{"compound": "complex of added H and an As dangling bond (back bonds to two Ga and one In) in the vicinity of the Al2O3–In0.5Ga0.5As(110) interface", "system": "0.6 Å into In0.5Ga0.5As from interface 1 (top (110) face of In0.5Ga0.5As, in contact with Al2O3)", "method": "HISS", "remark": "one site in one model; the defect moves or rebonds away from this site; a lower structure may be missing; not checked against measurements", "hydrogen binding energy (positive when bound, relative to the free atom) for a charge-conserving reaction at q = 0 [eV]": 2.20, "energy gain upon attaching an isolated hydrogen atom with the electron chemical potential at the VBM of In0.5Ga0.5As [eV]": 2.20, "E_bind(H) (isolated-atom reference, exothermic positive, E_F at midgap of In0.5Ga0.5As) [eV]": 1.89, "binding energy with respect to free atomic hydrogen for a Fermi level at the In0.5Ga0.5As conduction-band edge (positive means favourable) [eV]": 1.47}
{"compound": "a-In–Ga–Zn–O with cation ratio In:Ga:Zn = 2:2:1", "system": "O atom (bonded to 1 In and 2 Ga; 3.45 Å from the defect) at interstitial H (charge +1; as a hydroxyl; nearest metals Ga at 2.3 Å, Ga at 2.3 Å, Zn at 2.4 Å, Zn at 2.5 Å and In at 2.6 Å)", "method": "LAK on r2SCAN geometries", "remark": "such values missed their lab check; a learned potential made the glass; includes a lasting rearrangement of the glass", "¹⁷O quadrupolar coupling constant C_Q [MHz]": 5.37}
{"compound": "corundum (aluminium oxide)", "system": "nitrogen interstitial, q = +1, S = 1, approximate C1 symmetry", "method": "HSE06", "remark": "a lower, rearranged state exists; the ground state is unsure", "sum of Al atomic spin populations [electrons]": 0.06, "sum of N atomic spin populations [electrons]": 1.14, "sum of O atomic spin populations [electrons]": 0.80}
{"compound": "hydrogenated amorphous silicon carbonitride (a-SiCN:H, 21 at.% H, Si46N32C26H28 cell)", "system": "one CO molecule, one cell's bottleneck, ring composition 11 Si, 7 C, 4 N, center 1.87 Å from the nearest unperturbed host atom, shortest guest–host distance 2.07 Å (O–H)", "method": "r2SCAN+rVV10", "remark": "not checked against measurements; the glass is a bond-switching model; for the intact gas, which may also react with the glass; counted from a lower form of the glass", "percolation barrier for diffusion through the glass, measured from the deepest site [eV]": 0.86}
{"compound": "clean TiN(100)", "system": "tricarbonyl(2,3-dimethylbutadiene)ruthenium adsorbed on a full inhibitor layer of aniline (bound by aniline → C6H6N* + ½ H2; 4.5 per nm²), simulation cell cross-section 1.78 nm²", "method": "r2SCAN+rVV10", "remark": "not checked against measurements; its electronic state is in doubt", "adsorption energy for molecular (undissociated) adsorption, negative if favorable [eV]": -0.44}
{"compound": "4H-carborundum", "system": "nickel interstitial, 4H polytype, charge +1, spin 1/2, about Cs symmetry, nucleus: Si with 4 C at 1.85 to 1.89 Å, 3.79 Å from the atom with the most spin, mean of 2 alike", "method": "PBEsol on HSE06 geometries", "remark": "the isotropic part lacks core polarization", "Fermi-contact hyperfine coupling a for silicon-29 [MHz]": -3.44, "²⁹Si anisotropic hyperfine parameter b (with A∥ = a + 2b) [MHz]": -2.59}
{"compound": "gas-phase reaction [NbMe5]2 → 2 NbMe5", "method": "ωB97M(2)//PBE0-D3(BJ)", "remark": "not checked against measurements; the dimer is a loose pair", "ΔH_diss(298 K) [kJ mol⁻¹]": 12.1}
{"compound": "Si2Cl6 adsorbed on bare bixbyite-structured Y2O3(111)", "system": "coverage 0.52 per nm², reacted: split into Si2Cl4 (on O) and 2 × Cl (on Y), 2 Si-Cl bonds opened", "method": "r2SCAN+rVV10", "remark": "not checked against measurements; other products may be lower", "ΔE_ads, reactive, from the gas phase (exothermic < 0) [eV]": -7.39}
{"compound": "zinc-blende Si0.5Ge0.5", "space_group": "F-43m, cubic", "system": "mercury at the silicon position, ordered compound, not a random alloy, M_tot(q = 0) = 2 μB, M_tot(q = -1) = 1 μB", "method": "HISS", "remark": "the spin is unsure; such values missed their lab check", "lattice relaxation energy in charge state 0, starting from the relaxed structure of charge state -1 [eV]": 0.13, "Huang–Rhys factor in charge state 0, starting from the geometry of charge state -1": 9.6, "effective phonon energy at charge 0, 0/-1 configuration coordinate [meV]": 13, "lattice relaxation energy in charge state -1, starting from the relaxed structure of charge state 0 [eV]": 0.16, "Huang–Rhys factor in charge state -1, starting from the geometry of charge state 0": 9.9, "effective phonon energy at charge -1, 0/-1 configuration coordinate [meV]": 16}
{"compound": "decomposition of adsorbed CNH2 to adsorbed NH2 and adsorbed atomic carbon on Al/Co-terminated CoAl(110)", "method": "harmonic transition-state theory on r2SCAN+rVV10//rev-vdW-DF2", "remark": "the same calculation in rev-vdW-DF2 missed its lab check on barriers; the slab's lower magnetic state isn't used", "log10 k_f(200 °C) in s⁻¹": -4.5, "log10 k_f(300 °C) in s⁻¹": -1.4, "log10 k_f(400 °C) in s⁻¹": 0.7, "log10 of the site-normalized backward rate constant in s⁻¹ at unit coverages, 300 °C": 1.6}
{"compound": "a-In–Ga–Zn–O with cation ratio In:Ga:Zn = 1:4:1", "system": "nearest metal to an H on metal at an O vacancy holding two H (charge 0)", "method": "LAK ΔSCF on r2SCAN geometries", "remark": "not checked against measurements; a learned potential made the glass", "average Ga 2p binding energy shift for 4 sites occupied by Ga, with respect to the Ga average in the defect-free film [eV]": -0.19, "min. ΔBE(Ga 2p) (4 Ga sites, vs. mean Ga BE of the defect-free film) [eV]": -0.52, "Ga 2p core-level shift (CLS) from the mean Ga 2p BE of the defect-free film, maximum across the 4 sites that are Ga [eV]": -0.02, "1σ scatter in ΔE_B(Ga 2p) over 4 sites where the atom is Ga [eV]": 0.22}
{"compound": "reaction SiH2CH3* → CH3* + SiH2* on Si-terminated MnP-type RhSi(011) (axes b < a < c)", "method": "optB88-vdW//rev-vdW-DF2", "remark": "the same calculation in rev-vdW-DF2 missed its lab check", "activation energy (E_a) relative to the adsorbed reactant state [eV]": 0.82}
{"compound": "a-InGaZnO4", "system": "O atom (bonded to 2 Ga and 2 Zn; 3.00 Å from the defect) at an O vacancy holding one H (charge +1; as H on metal; the missing O was bonded to 1 In and 3 Ga; nearest metals Ga at 2.0 Å, Ga at 2.3 Å, Ga at 2.4 Å, In at 2.5 Å and Ga at 3.7 Å)", "method": "LAK on r2SCAN geometries", "remark": "such values missed their lab check; a learned potential made the glass", "¹⁷O quadrupolar coupling constant C_Q [MHz]": -4.28}
{"compound": "gas-phase dissociation BMe(OMe) → B(OMe) + CH3", "method": "r2SCAN-D4//ωB97X-D3(BJ)", "remark": "not checked against measurements", "D_0 [eV]": 2.55}
{"compound": "nickel disilicide", "system": "open [11-2] step on the (111) surface, fluorite structure, unreconstructed, Si-Ni-Si trilayer-terminated terraces, stoichiometric single-layer step, vicinal (132) surface, terrace width 7.6 Å, most stable edge termination in PBEsol at mid-range chemical potentials, lowest-coordinated atom 5-fold Si, for the 9-fold coordinated Si atom (cutoff 2.80 Å)", "method": "PBEsol", "outward displacement from the bulk position normal to the vicinal surface [angstrom]": 0.13, "average relative bond-length change Δd/d_bulk [%]": 0.8}
{"compound": "a-Ga2O3", "system": "O atom (of a hydroxyl; neighbours Ga at 1.78 Å (which has 4 O); H at 0.978 Å; 0.98 Å from the defect) at interstitial H (charge -1; as a hydroxyl; nearest metals Ga at 2.4 Å, Ga at 2.7 Å, Ga at 2.8 Å, Ga at 2.9 Å and Ga at 3.1 Å)", "method": "HSE06 on r2SCAN geometries", "remark": "such values missed their lab check; a learned potential made the glass; metals trap two of the electrons, and in HSE06 such forms are almost never as stable as charge +1", "¹⁷O quadrupolar coupling constant C_Q [MHz]": 7.07, "quadrupolar asymmetry": 0.78}